Calculated properties

With PBEsol, we obtain for monoclinic MgSbSe2Br [No. 12] a volume of 25.4 Å³/atom.
Calculations on Ga3AsSb2 [P3m1] with r²SCAN yield a lattice constant a of 4.233 Å, a lattice constant c of 10.37 Å, a density of 5.445 g/cm³ and a mean distance to the nearest neighbour of 2.553 Å.
With WC, we obtain for orthorhombic LuAlTa2O8 [No. 65] a volume of 11.5 Å³/atom.
With r²SCAN, we obtain for Ga5P4As [I-4m2] a hole mass (harmonic mean over directions) of 0.209 m_e.
With MACE-MPA-0 (machine-learned potential), we obtain for MgCdO2 [R3m] a lowest optical phonon at the zone centre (negative if imaginary) of 89.96 cm⁻¹.
With PBEsol, we obtain for orthorhombic Pb2Ga2O5 [No. 46] a bulk modulus of 120 GPa.
With optPBE-vdW, we obtain for MnRh [Pm-3m] a formation energy of -0.16 eV/atom.
Calculations on inverse perovskite Sr3SnO with PBEsol+D3 yield a lowest optical phonon at the zone centre (negative if imaginary) of 88.38 cm⁻¹.
Calculations on monoclinic Na2LaBiTe3S [No. 6] with PET-OMat-S (machine-learned potential) yield a shear modulus (Hill average) of 13.66 GPa, a Young's modulus (Hill average) of 34.81 GPa, a highest zone-centre vibration of the computed cell of 206.8 cm⁻¹, an energy of mixing from Na2LaBiTe4 and Na2LaBiS4 in the P2/m structure of 3.363 meV/atom, a Poisson's ratio (Hill average) of 0.274 and a longitudinal speed of sound in a polycrystal of 2.906 km/s.
With LAK, we obtain for rhombohedral Mg3Rh3Ge [No. 166] a formation energy of -0.57 eV/atom.
With HSE06, we obtain for tetragonal NbN [No. 109] ((001) biaxial strain, ε = +2.4%) a calculated smallest direct gap of 1.016 eV.
Calculations on PbMg4Te3Se2 [C2/m] with r²SCAN yield a calculated smallest direct gap of 1.658 eV.
Calculations on trigonal Al3P2Sb [No. 156] (ε_[11-20] = -1.6%, uniaxial) with PET-OMAD-S+D3(BJ) (machine-learned potential) yield a volume of 22.2 Å³/atom.
With PBEsol, we obtain for PdNiAuIn [Pmmm] (-1% biaxial strain in the (001) plane) (remark: without LO-TO splitting) a highest zone-center phonon frequency of 210 cm-1.
With PBEsol, we obtain for WTaAl6 [C2/m] an elastic Debye temperature of 483.8 K.
Calculations on cotunnite HfO2 [Pnma] (+2.4% biaxial strain in the (001) plane, other dimensions held) with HSE06 yield a calculated band gap of 5.04 eV. In the lab, unstrained HfO2 (phase not stated) shows a band gap of 5.6 eV.
Calculations on InAl5N6 [P31m] with r²SCAN yield a bulk modulus of 199 GPa.
With PET-OMat-S (machine-learned potential), we obtain for tetragonal MnPtCu2 [No. 139] (ε = +4.5% along [110], all other strain components zero) an energy relative to the unstrained cell of 18.55 meV/atom and a uniaxial stress, positive in tension of 9.270 GPa.
With PBEsol, we obtain for monoclinic Fe6Co4NiPd [No. 12] a volume of 11.4 Å³/atom.
Calculations on rhombohedral Ga3BP4 [No. 160] with WC yield a calculated smallest direct gap of 0.801 eV.
With LDA, we obtain for rhombohedral Mg4ZnSe2Te3 [No. 160] a mean electron effective mass of 0.15 m_e.
With r2SCAN-L, we obtain for Zr3Cu [P4/mmm] a calculated band gap of 0.00 eV.
Calculations on monoclinic TlPF4 [No. 5] with r²SCAN yield a mean electronic relative permittivity of 2.554 and a long-wavelength refractive index (mean over directions) of 1.598.
With HSE06, we obtain for trigonal V4As2CN [No. 164] (constrained to the V4Au2CN lattice) a density of states within about 0.2 eV of the Fermi level of 0.803 states/eV per atom.